Tb3Co3Ga in Cmcm was studied in r²SCAN, where its terbium 5d occupation number per atom equals 2.2, its occupied Tb 5d band center relative to the Fermi level equals -2.00 eV, its cobalt 3d occupation number per atom equals 7.8, its occupied Co 3d band center relative to the Fermi level equals -2.06 eV, its gallium 4s occupation number per atom equals 1.2 and its occupied Ga 4s band center relative to the Fermi level equals -6.96 eV. Y₂Zn₂Se in R-3m was studied in r²SCAN, where its yttrium 4d occupation number per atom equals 2.3, its occupied Y 4d band center relative to the Fermi level equals -2.30 eV, its zinc 3d occupation number per atom equals 9.9, its occupied Zn 3d band center relative to the Fermi level equals -7.22 eV, its selenium 4p occupation number per atom equals 4.7 and its occupied Se 4p band center relative to the Fermi level equals -4.47 eV. Ti₂Se₃ in C2/c was studied in r²SCAN, where its titanium 3d occupation number per atom equals 2.8, its occupied Ti 3d band center relative to the Fermi level equals -2.74 eV, its selenium 4p occupation number per atom equals 4.6 and its occupied Se 4p band center relative to the Fermi level equals -3.83 eV. Within r2SCAN+U+rVV10, Cs2KMn3Cl9 in R3m is found to have a chlorine 3p occupation number per atom of 5.7 and a band center ε_3p − E_VBM of occupied Cl states of -2.24 eV. Within r²SCAN, TaVW₂ in Fm-3m is found to have a tantalum 5d occupation number per atom of 4.1, an occupied Ta 5d band center relative to the Fermi level of -2.24 eV, a vanadium 3d occupation number per atom of 3.9, an occupied V 3d band center relative to the Fermi level of -1.49 eV, a tungsten 5d occupation number per atom of 5.0 and an occupied W 5d band center relative to the Fermi level of -2.10 eV. Within r²SCAN, Sr₄Th₃UN₈ in R-3m is found to have a thorium 6d occupation number per atom of 1.8, an occupied Th 6d band center relative to the Fermi level of -3.51 eV, a thorium 5f occupation number per atom of 0.6, an occupied Th 5f band center relative to the Fermi level of -2.78 eV, a uranium 6d occupation number per atom of 1.9 and an occupied U 6d band center relative to the Fermi level of -3.76 eV. Sc2W3O12 in Pbcn was studied in r²SCAN, where its scandium 3d occupation number per atom equals 1.1, its band center ε_3d − E_VBM of occupied Sc states equals -2.65 eV, its tungsten 5d occupation number per atom equals 3.1, its band center ε_5d − E_VBM of occupied W states equals -3.41 eV, its oxygen 2p occupation number per atom equals 4.8 and its band center ε_2p − E_VBM of occupied O states equals -1.87 eV. Within r2SCAN+rVV10, KTl₂AsCl₆ in R-3 is found to have a potassium 3p occupation number per atom of 6.0, a band center ε_3p − E_VBM of occupied K states of -12.07 eV, a thallium 6s occupation number per atom of 2.0, a band center ε_6s − E_VBM of occupied Tl states of -3.18 eV, a thallium 6p occupation number per atom of 0.7 and an arsenic 4s occupation number per atom of 2.0. Within r²SCAN, K₂(O₂)Cl in I4/mmm is found to have a potassium 3p occupation number per atom of 6.0, a band center ε_3p − E_VBM of occupied K states of -13.57 eV, a chlorine 3p occupation number per atom of 5.8, a band center ε_3p − E_VBM of occupied Cl states of -3.01 eV, an oxygen 2p occupation number per atom of 4.2 and a band center ε_2p − E_VBM of occupied O states of -4.29 eV. Mg₂TlIn in R-3m was studied in r²SCAN, where its thallium 6s occupation number per atom equals 1.6, its occupied Tl 6s band center relative to the Fermi level equals -6.40 eV, its thallium 6p occupation number per atom equals 2.6, its occupied Tl 6p band center relative to the Fermi level equals -2.68 eV, its indium 5s occupation number per atom equals 1.5 and its occupied In 5s band center relative to the Fermi level equals -5.14 eV. Within r2SCAN+U, TlNi₃O₆ in C2/m is found to have a thallium 6s occupation number per atom of 0.9, a band center ε_6s − E_VBM of occupied Tl states of -5.66 eV, a thallium 6p occupation number per atom of 0.6, a band center ε_6p − E_VBM of occupied Tl states of -4.14 eV, a nickel 3d occupation number per atom of 8.1 and a band center ε_3d − E_VBM of occupied Ni states of -3.68 eV. Pb2CeS4 in Pbam was studied in r2SCAN+rVV10, where its sulfur 3p occupation number per atom equals 4.6 and its band center ε_3p − E_VBM of occupied S states equals -2.05 eV. Lu₂PoO₂ in I4/mmm was studied in r²SCAN, where its lutetium 5d occupation number per atom equals 1.3, its band center ε_5d − E_VBM of occupied Lu states equals -4.68 eV, its lutetium 4f occupation number per atom equals 14, its band center ε_4f − E_VBM of occupied Lu states equals -5.03 eV, its polonium 6p occupation number per atom equals 4.6 and its band center ε_6p − E_VBM of occupied Po states equals -2.56 eV. Ba3LuB9O18 in P63/m was studied in r²SCAN, where its barium 5p occupation number per atom equals 5.9, its band center ε_5p − E_VBM of occupied Ba states equals -10.03 eV, its lutetium 5d occupation number per atom equals 1.1, its band center ε_5d − E_VBM of occupied Lu states equals -2.76 eV, its lutetium 4f occupation number per atom equals 14 and its band center ε_4f − E_VBM of occupied Lu states equals -1.05 eV. Within r²SCAN, TiNbP in Pnma is found to have a titanium 3d occupation number per atom of 3.1, an occupied Ti 3d band center relative to the Fermi level of -2.02 eV, a niobium 4d occupation number per atom of 4.4, an occupied Nb 4d band center relative to the Fermi level of -2.65 eV, a phosphorus 3p occupation number per atom of 3.7 and an occupied P 3p band center relative to the Fermi level of -4.82 eV. CaMg3O4 in Pmmm was studied in r²SCAN, where its oxygen 2p occupation number per atom equals 5.5 and its band center ε_2p − E_VBM of occupied O states equals -1.64 eV. Within r²SCAN, antiperovskite Co₃SnC is found to have a cobalt 3d occupation number per atom of 7.8, an occupied Co 3d band center relative to the Fermi level of -2.43 eV, a tin 5s occupation number per atom of 1.4, an occupied Sn 5s band center relative to the Fermi level of -9.19 eV, a tin 5p occupation number per atom of 2.9 and an occupied Sn 5p band center relative to the Fermi level of -4.73 eV. RhIrGaAl in P4mm was studied in r²SCAN, where its gallium 4p occupation number per atom equals 2.1, its occupied Ga 4p band center relative to the Fermi level equals -5.42 eV, its aluminum 3p occupation number per atom equals 2.1 and its occupied Al 3p band center relative to the Fermi level equals -5.33 eV. Within r²SCAN, LaCo2SbN in Cmcm is found to have an antimony 5s occupation number per atom of 1.5, an occupied Sb 5s band center relative to the Fermi level of -10.46 eV, an antimony 5p occupation number per atom of 3.6, an occupied Sb 5p band center relative to the Fermi level of -3.95 eV, a nitrogen 2p occupation number per atom of 4.1 and an occupied N 2p band center relative to the Fermi level of -4.23 eV. CsBiIn₂I₆ in R3 was studied in r2SCAN+rVV10, where its cesium 5p occupation number per atom equals 6.0, its band center ε_5p − E_VBM of occupied Cs states equals -8.91 eV, its bismuth 6s occupation number per atom equals 2.0, its band center ε_6s − E_VBM of occupied Bi states equals -11.36 eV, its bismuth 6p occupation number per atom equals 2.3 and its indium 5s occupation number per atom equals 1.9. TlAsO₂ in Cc was studied in r2SCAN+rVV10, where its thallium 6s occupation number per atom equals 1.7, its band center ε_6s − E_VBM of occupied Tl states equals -3.11 eV, its thallium 6p occupation number per atom equals 0.8, its band center ε_6p − E_VBM of occupied Tl states equals -2.92 eV, its arsenic 4s occupation number per atom equals 1.3 and its band center ε_4s − E_VBM of occupied As states equals -7.18 eV. La₂Co₁₅Al₂ in R-3m was studied in r²SCAN, where its aluminum 3p occupation number per atom equals 2.5 and its occupied Al 3p band center relative to the Fermi level equals -4.36 eV. RhPt₇Cu₄ in P-3m1 was studied in r²SCAN, where its rhodium 4d occupation number per atom equals 8.1, its occupied Rh 4d band center relative to the Fermi level equals -2.75 eV, its platinum 5d occupation number per atom equals 9.0, its occupied Pt 5d band center relative to the Fermi level equals -3.42 eV, its copper 3d occupation number per atom equals 9.8 and its occupied Cu 3d band center relative to the Fermi level equals -2.31 eV. LaAgAu₂ in Pmmn was studied in r²SCAN, where its lanthanum 5d occupation number per atom equals 2.3, its occupied La 5d band center relative to the Fermi level equals -2.91 eV, its lanthanum 4f occupation number per atom equals 0.2, its occupied La 4f band center relative to the Fermi level equals -2.83 eV, its silver 4d occupation number per atom equals 9.8 and its occupied Ag 4d band center relative to the Fermi level equals -4.70 eV.